Simulation summary

cubic strontium chloride
functional: DFT (r2SCAN)
frequency of the highest optical mode at Γ with LO–TO splitting: 227 cm-1
ω_LO(Γ): 227 cm-1
observed: zone-centre LO phonon = 228 cm⁻¹ (fluorite, F1u mode, infrared)

trigonal lithium hexafluorozirconate
functional: DFT (r2SCAN)
frequency of the highest optical mode at Γ with LO–TO splitting: 633 cm-1

Cu3N in Pm-3m
functional: revPBE
frequency of the highest optical mode at Γ with LO–TO splitting: 614 cm-1
ω_LO(Γ): 614 cm-1

RuO2 in P42/mnm
functional: RPBE
remark: the same as without the splitting, since it is a metal in RPBE
frequency of the highest optical mode at Γ with LO–TO splitting: 654 cm-1

zirconium silicon sulfide in P4/nmm, no. 129
functional: HSE06+D3
remark: the same as without the splitting, since it is a metal in HSE06+D3
frequency of the highest optical mode at Γ with LO–TO splitting: 372 cm-1

ceria (CeO2) in Fm-3m
functional: B3LYP
frequency of the highest optical mode at Γ with LO–TO splitting: 561 cm-1
ω_LO(Γ): 561 cm-1
observed: zone-centre LO phonon = 585 cm⁻¹ (fluorite)

pyrochlore yttrium dititanate
functional: r2SCAN+rVV10
frequency of the highest optical mode at Γ with LO–TO splitting: 792 cm-1

Nb2AlC MAX phase in P63/mmc, no. 194
functional: MS2
remark: the same as without the splitting, since it is a metal in MS2
frequency of the highest optical mode at Γ with LO–TO splitting: 651 cm-1